C on Si's site near the interface of SiO2 on the polar faces of 4H-SiC (model 3), 1.7 Å into the amorphous SiO2 from interface 1, the Si face, (0001), of 4H-SiC against SiO2, at a site bonded to 4 O | TASK (remark: one site in one model; one charge is only metastable; the same calculation in HSE06 missed its lab check) | defect level (0/-1) above EV of 4H-SiC: 3.53 eV